{"formula": "a free-standing (111) film of 2 cation layers cut from polar orthorhombic (Pca21) HfO2", "case": "polar axis c, with 4 H2O taken up on each face per 45 Å² cell", "xc": "LDA on r²SCAN+rVV10 geometries", "remark": "not checked against measurements; some molecules are loosely bound and turn easily; sensitive to the arrangement of H", "vacuum level offset ΔE_vac (positive polar face minus negative polar face) [eV]": -0.28}
{"formula": "free-standing Hf₀.₅Zr₀.₅O₂ slab (parent phase: polar orthorhombic Pca21, orientation: (011), cation layers: 8)", "case": "polar axis c, Hf and Zr in alternate planes, in-plane lattice relaxed, with areas as cut, with 1 × (OH⁻ added on the positive face and H⁺ added on the negative face) per 37 Å² cell", "xc": "r²SCAN on r²SCAN+rVV10 geometries", "remark": "not checked against measurements; sensitive to the arrangement of H", "vacuum level offset ΔE_vac (positive polar face minus negative polar face) [eV]": 1.01}
{"formula": "free-standing ZrO₂ slab (parent phase: polar orthorhombic Pca21, orientation: (101), cation layers: 8)", "case": "polar axis c, with 2 × (O replaced by 2 F) on each face per 37 Å² cell", "xc": "PBEsol on r²SCAN+rVV10 geometries", "remark": "not checked against measurements; it may have no barrier to the lower form; only metastable", "vacuum level offset ΔE_vac (positive polar face minus negative polar face) [eV]": -2.26}